Crystal, Theory, Remark, Shortest interatomic distance to S at the top of the lowest hopping barrier [Å], "Saddle-point height over the outermost atom of the clean surface, lowest-energy hopping path [Å]", Bader charge at the saddle point for the most favorable hop [e], Magnitude of the adatom's Hirshfeld spin moment at the transition state of the lowest-barrier hop [μ_B]
lone Fe adatom on an octahedrally coordinated (1T) ZrS2 monolayer, r2SCAN+rVV10, may depend on the cell and k-mesh, 2.18, 0.89, 0.76, 3.01
a single Ag adatom on monolayer 1T-HfS2, r2SCAN+rVV10, may depend on the cell and k-mesh, 2.44, 1.54, 0.55, 0.00
lone Re adatom on an octahedrally coordinated (1T) SnS2 monolayer, r2SCAN+rVV10, a lower site may have been missed, 2.20, 1.02, 0.91, 0.89